First-principles data

MnTl2Cl5 in Cm; r²SCAN+U+rVV10; calculated min. direct gap 1.19 eV; calculated energy gap including spin-orbit interaction 0.90 eV
Na2Cu(NO3)4 in P21/c; HSE06; calculated min. direct gap 4.49 eV
Y3Mg2VS8 in R-3m; HSE06; calculated min. direct gap 2.18 eV
C25H27N3O4 in P1; r²SCAN+rVV10; calculated min. direct gap 2.33 eV
KGeVS3 in P21/m; HSE06; calculated min. direct gap 0.93 eV
C24H8 in Cmc21; HSE06; calculated min. direct gap 1.66 eV; calculated energy gap including spin-orbit interaction 1.65 eV
Mo3NaFr2F12 in R-3m; HSE06; calculated min. direct gap 3.76 eV
La3Sb5O12 in I-43m; HSE06; calculated min. direct gap 4.31 eV; calculated energy gap including spin-orbit interaction 4.30 eV; calculated lowest direct bandgap including spin-orbit interaction 4.30 eV
K5PaS5 in C2/m; HSE06; calculated min. direct gap 3.19 eV; calculated energy gap including spin-orbit interaction 2.95 eV; calculated lowest direct bandgap including spin-orbit interaction 2.95 eV
Li3TeO4H in P21/m; HSE06; calculated min. direct gap 5.19 eV; calculated energy gap including spin-orbit interaction 5.00 eV; calculated lowest direct bandgap including spin-orbit interaction 5.17 eV
PaScMg2S6 in R3; HSE06; calculated min. direct gap 3.09 eV; calculated energy gap including spin-orbit interaction 2.87 eV; calculated lowest direct bandgap including spin-orbit interaction 2.91 eV
UAu2Cs2Te4 in C2/m; HSE06; calculated min. direct gap 1.43 eV
CrAgI4 in C2/m; HSE06; calculated min. direct gap 0.83 eV
TmOCl in R-3m; HSE06 (remark: 4f levels left out); calculated min. direct gap 6.46 eV
NbV3O10 in P-4m2; HSE06; calculated min. direct gap 2.61 eV; calculated energy gap including spin-orbit interaction 2.61 eV
VLaF5 in C2/c; r²SCAN+U; calculated min. direct gap 2.16 eV